Computed values

With rSCAN, we obtain for ordered PtGe0.25Si0.75 in Pm (-1.6% [010] uniaxial strain) a density of states within about 0.2 eV of the Fermi level of 0.233 states/eV per atom.

Calculations on iron(II) selenide (FeSe) in P4/nmm (at the lattice parameters of FeTe) with r²SCAN+rVV10 yield a density of states within about 0.2 eV of the Fermi level of 0.704 states/eV per atom and a mean Fermi velocity of 2.560 10⁵ m/s.

Calculations on Ti2SiN in R-3m with LDA yield a density of states within about 0.2 eV of the Fermi level of 0.660 states/eV per atom and a mean Fermi velocity of 4.046 10⁵ m/s.

Calculations on Cu2C in Pnnm with r2SCAN yield a density of states within about 0.2 eV of the Fermi level of 0.451 states/eV per atom.